Simulation summary

Crystal & Symmetry & System & Method & Quadrupole coupling eQVzz/h of ²⁷Al [MHz] & Net spin on the atom (in its Voronoi cell) [electrons] \\
\hline
wurtzite AlN & P63mc & Hf on Al's site next to interstitial H, charge -1, spin 1/2, about C1 symmetry, nucleus: Al with 4 N at 1.88 to 1.95 Å, 3.01 Å from the atom with the most spin & r²SCAN on HSE06 geometries & -2.44 & 0.137 \\